DFT (LDA) predicts that W3MoSe5Te3 [#156] (remark: doubtful: it includes the strain energy of another functional's geometry) has an energy of formation of -0.42 eV per atom.
r2SCAN+rVV10 gives Ti3W4 [#69] (remark: doubtful: it includes the strain energy of another functional's geometry) an energy of formation of 0.02 eV per atom.
DFT-r2SCAN predicts that ZrTaNb2N4 [#187] has an energy of formation of -1.46 eV per atom.
DFT-PBEsol predicts that LiInHf2O6 [#25] has an energy of formation of -2.68 eV per atom.
SevenNet-0 (machine-learned potential) predicts that TiTaW2Mo4 [#166] has an energy of formation of -0.25 eV per atom.
DFT (LDA) gives TiAgCoAl [#99] (remark: doubtful: it includes the strain energy of another functional's geometry) an energy of formation of -0.32 eV per atom.
DFT-PBEsol gives Ni2GeSi [P21/m] an energy of formation of -0.43 eV per atom.
Measurements on GeF2 (P212121) find a formation enthalpy of -157.3 kcal/mol (single crystal, 298 K, fluorine bomb calorimetry). PET-MAD-S 1.6 (machine-learned potential) predicts that GeF2 [P212121] (remark: doubtful: it includes the strain energy of another functional's geometry) has an energy of formation of -2.18 eV per atom.